Calculated properties

crystal & case & method & remark & result \\
\hline
bare TiN(100) & reaction [C3H7O]* + MoO2Cl2 → Cl* + [C3H7O]MoO2Cl at a full inhibitor layer of isopropanol (bound by iPrOH → C3H7O* + ½ H2; 5.0 per nm²), 1.78 nm² cell, gas at 10 Pa & transition-state theory on r²SCAN+rVV10 & not checked against measurements; from a constrained structure, not a true saddle; its electronic state is in doubt; the adsorbed precursor is ionized, so this holds only at about one per cell; the products lie above the transition state; the top may be a constrained point on the way into the layer; with estimated vibrations & Arrhenius activation energy of the surface reaction starting from the adsorbed state at 400 °C 0.84 eV; log10 of the prefactor of the reaction from the adsorbed state in s⁻¹ at 400 °C 10.9; log10 of the forward rate constant from the adsorbed state (s⁻¹) at 400 °C 4.6 \\
disordered RuO2 layer on Ru(0001), with 3.8 OH per nm² (a model of ruthenium's native oxide) & tricarbonyl(trimethylenemethane)ruthenium adsorbed on a full inhibitor layer of acetylacetone (enol) (bound by Hacac + OH* → C5H7O2* + H2O; 2.5 per nm²), less one molecule per cell,, 1.57 nm² cell, gas at 10 Pa & transition-state theory on r²SCAN+rVV10 & not checked against measurements; one patch of a glass that a learned potential made; with estimated vibrations & log₁₀ of the equilibrium fractional surface coverage of the undissociated molecule at 250 °C, reactions excluded -5.9 \\